With optB86b-vdW, we obtain for NiTi2 intermetallic [Fm-3m, no. 225] a bulk modulus K of 126 GPa.
With GGA-PBE, we obtain for Co2SbAsS2 [P21, no. 4] (+1.6% (001) biaxial strain) a first-shell As bond distance (max.) of 2.443 Å and a lattice strain perpendicular to the (001) planes of -0.553 %.